[DFT-PBE] NaBaLaTe3 (Cmcm): net spin moment = 0.0 μ_B/atom